We ran GGA-PBEsol on Hg2SeTe [P4/mmm] and found that its density of states within about 0.2 eV of the Fermi energy is 0.541 states/eV per atom and its avg. Fermi velocity vF is 7.026 10⁵ m/s.